Calculated properties

Cs2SiS3 (C2/m, #12), under uniaxial strain of -2.25% in the [010] direction / r2SCAN+D4 (remark: without LO-TO splitting) / highest optical phonon frequency at Γ 585 cm^-1
CaLa2PtO (P4/mmm, #123) / HSEsol+SOC / calculated band-gap energy 0.00 eV
Sr2HgO2Cl2 (C2/m) / B3PW91 / calculated band-gap energy 5.28 eV
GaIn3As4 (P2/m, #10) / optB88-vdW / electronic DOS in a window of about ±0.2 eV centered on the Fermi energy 0.418 states/eV per atom